Calculated properties

* zirconium germanide (ZrGe2) (Cmcm): GGA-PBEsol longest center-to-vertex distance in the Zr coordination polyhedron 3.096 angstrom
* hafnium zirconium oxide (HfZr3O8) (Pmm2), (100) in-plane biaxial strain of -2%: GGA-PBEsol longest center-to-vertex distance in the Zr coordination polyhedron 2.100 angstrom, out-of-plane strain ε⊥ for the (100) orientation 1.620 %
* hafnium zirconium tantalum oxide (Hf2ZrTaO8) (Amm2), -1.5% strain applied along the [010] axis: GGA-PBEsol longest center-to-vertex distance in the Zr coordination polyhedron 2.363 angstrom, average Poisson strain 0.548 %
* hafnium zirconium vanadium oxide (Hf2ZrVO8) (Cmmm), (001) in-plane biaxial strain of -1.2%: r²SCAN longest center-to-vertex distance in the Zr coordination polyhedron 2.113 angstrom, out-of-plane strain ε⊥ for the (001) orientation 0.912 %
* Hf-Zr-Ta-Mo compound HfZr2TaMo2 (Imm2), (001) in-plane biaxial strain of -3%: GGA-PBEsol longest center-to-vertex distance in the Zr coordination polyhedron 3.271 angstrom, out-of-plane strain ε⊥ for the (001) orientation 3.547 %
* lead zirconium oxide (PbZrO3) (Amm2), (001) in-plane biaxial strain of -3%: GGA-PBE longest center-to-vertex distance in the Zr coordination polyhedron 2.261 angstrom, out-of-plane strain ε⊥ for the (001) orientation 2.969 %
* zirconium hafnium silicide (ZrHf3Si4) (Pm), (001) in-plane biaxial strain of +1.2%: GGA-PBE longest center-to-vertex distance in the Zr coordination polyhedron 2.907 angstrom, out-of-plane strain ε⊥ for the (001) orientation -0.953 %
* hafnium zirconium oxide (Hf3ZrO8) (Pmm2), (001) in-plane biaxial strain of -1.6%: GGA-PBE longest center-to-vertex distance in the Zr coordination polyhedron 2.062 angstrom, out-of-plane strain ε⊥ for the (001) orientation 0.747 %
* ZrSnGe4Si2O16 (Cm), -0.8% uniaxial strain along [001]: r²SCAN longest center-to-vertex distance in the Zr coordination polyhedron 2.106 angstrom, average Poisson strain 0.226 %
* zirconium titanium hydride (ZrTiH2) (Pm), (001) in-plane biaxial strain of +0.75%: GGA-PBE longest center-to-vertex distance in the Zr coordination polyhedron 2.047 angstrom, out-of-plane strain ε⊥ for the (001) orientation -0.602 %
* HfZrTi2Mo2N6 (Pm), +2% biaxial strain in the (001) plane: r²SCAN longest center-to-vertex distance in the Zr coordination polyhedron 2.267 angstrom, out-of-plane strain ε⊥ for the (001) orientation -1.694 %
* Hf3Zr2C2N3 (Cm), (100) in-plane biaxial strain of -3%: GGA-PBE longest center-to-vertex distance in the Zr coordination polyhedron 2.336 angstrom, out-of-plane strain ε⊥ for the (100) orientation 1.856 %
* ZrTiSn2 (Pmn21), -2.25% biaxial strain in the (010) plane: r²SCAN longest center-to-vertex distance in the Zr coordination polyhedron 3.253 angstrom, out-of-plane strain ε⊥ for the (010) orientation 3.154 %
* zirconium copper mercury germanide (Zr4Cu4HgGe) (Cmmm): GGA-PBEsol longest center-to-vertex distance in the Zr coordination polyhedron 3.249 angstrom
* zirconium oxide (ZrO2) (Pca21), +1.2% strain applied along the [100] axis: r²SCAN longest center-to-vertex distance in the Zr coordination polyhedron 2.294 angstrom, average Poisson strain -0.270 %
* ZrTi3Si2Ge2 (Pmm2), at p = 16 GPa: GGA-PBE longest center-to-vertex distance in the Zr coordination polyhedron 2.863 angstrom, change in cell volume -11.51 %
* zirconium tungsten molybdenum nitride (Zr2WMoN4) (Cm), (001) in-plane biaxial strain of +1%: r²SCAN longest center-to-vertex distance in the Zr coordination polyhedron 2.347 angstrom, out-of-plane strain ε⊥ for the (001) orientation -0.621 %
* HfZrSi2O8 (C222), +1% strain applied along the [100] axis: GGA-PBE longest center-to-vertex distance in the Zr coordination polyhedron 2.183 angstrom, average Poisson strain -0.329 %
* hafnium zirconium oxide (HfZrO4) (Pmmn), +0.5% strain applied along the [100] axis: LDA longest center-to-vertex distance in the Zr coordination polyhedron 2.327 angstrom, average Poisson strain -0.167 %
* hafnium zirconium titanium oxide (HfZr2TiO8) (C222), -0.8% strain applied along the [001] axis: GGA-PBEsol longest center-to-vertex distance in the Zr coordination polyhedron 2.166 angstrom, average Poisson strain 0.341 %
* Pb2ZrSnO6 (Pmm2), +2.4% biaxial strain in the (010) plane: GGA-PBEsol longest center-to-vertex distance in the Zr coordination polyhedron 2.317 angstrom, out-of-plane strain ε⊥ for the (010) orientation -1.456 %
* ZrSi2O6 (C222), at 2 GPa: GGA-PBEsol longest center-to-vertex distance in the Zr coordination polyhedron 1.940 angstrom, change in cell volume -1.971 %
* zirconium tantalum carbide (Zr2Ta5C7) (C2/m), -0.8% strain applied along the [001] axis: GGA-PBEsol longest center-to-vertex distance in the Zr coordination polyhedron 2.293 angstrom, average Poisson strain 0.167 %
* Cu-Zr compound CuZr (Cm), (100) in-plane biaxial strain of -2%: GGA-PBE longest center-to-vertex distance in the Zr coordination polyhedron 3.404 angstrom
* Li-Zr-Ni-In compound LiZr2NiIn (Cmmm), (001) in-plane biaxial strain of -1%: GGA-PBE (remark: doubtful) longest center-to-vertex distance in the Zr coordination polyhedron 3.543 angstrom
* ZrCS (C2/m), (001) in-plane biaxial strain of +1%: GGA-PBE longest center-to-vertex distance in the Zr coordination polyhedron 2.728 angstrom, out-of-plane strain ε⊥ for the (001) orientation -0.647 %
* hafnium zirconium chloride (HfZrCl8) (P2), at p = 8 GPa: PBE+D3(BJ) longest center-to-vertex distance in the Zr coordination polyhedron 2.606 angstrom, change in cell volume -22.51 %
* barium zirconium iron phosphide (BaZrFe4P4) (C2/m), (100) in-plane biaxial strain of +1.6%: GGA-PBE longest center-to-vertex distance in the Zr coordination polyhedron 3.111 angstrom, out-of-plane strain ε⊥ for the (100) orientation -2.297 %
* HfZrGe2Se8 (C222), at 2 GPa: GGA-PBEsol longest center-to-vertex distance in the Zr coordination polyhedron 2.622 angstrom, change in cell volume -12.54 %
* hafnium zirconium titanium oxide (Hf2ZrTiO8) (Cmmm), (010) in-plane biaxial strain of +2.4%: GGA-PBEsol longest center-to-vertex distance in the Zr coordination polyhedron 2.149 angstrom, out-of-plane strain ε⊥ for the (010) orientation -1.020 %
* calcium zirconium cobalt silicide (CaZrCo4Si4) (C2/m), -0.75% strain applied along the [010] axis: GGA-PBEsol longest center-to-vertex distance in the Zr coordination polyhedron 3.068 angstrom, average Poisson strain 0.223 %
* ZrTiSi2 (Pmn21), -0.8% biaxial strain in the (010) plane: GGA-PBE longest center-to-vertex distance in the Zr coordination polyhedron 2.954 angstrom, out-of-plane strain ε⊥ for the (010) orientation 0.687 %